DFT results

Within r2SCAN, the (103) surface of TaNiRh (space group I4mm) (no spin) is found to have a surface energy of 2.56 J/m2.